{"formula": "monoclinic Sn₄HgPbS₂Te₄", "sg": "Cm, monoclinic", "xc": "DFT (PBEsol)", "average first-shell bond length around the Hg site [angstrom]": 2.545}
{"formula": "monoclinic PbHgSTe", "sg": "Cm, monoclinic", "xc": "DFT (PBEsol)", "average first-shell bond length around the Hg site [angstrom]": 2.890}